First-principles data

r2SCAN+rVV10 predicts that Ba6Sb2I3Br (C2/m) has a formation energy of -1.69 eV/atom.
r2SCAN+U shifted to the HSE06 gap gives FeSc₂NpO₈ (Cmmm) a calculated onset above band gap of 0.10 eV, an onset of direct absorption at 10 per μm of 3.38 eV, a direct absorption at 589 nm of 0.00 per μm and an efficiency of an ideal solar cell 0.5 μm thick by direct absorption of 10.3 %.
DFT (r2SCAN) gives Rh₂Au₂Zn₃ (R3̄m) a formation energy of -0.28 eV/atom.
r2SCAN+U shifted to the HSE06 gap predicts that LuTiF₆ (Immm) has an onset of direct absorption at 1 per μm of 3.36 eV, a calculated onset above band gap of 0.24 eV, an onset of direct absorption at 10 per μm of 7.01 eV, a direct absorption at 589 nm of 0.00 per μm and an efficiency of an ideal solar cell 0.5 μm thick by direct absorption of 0.5 %.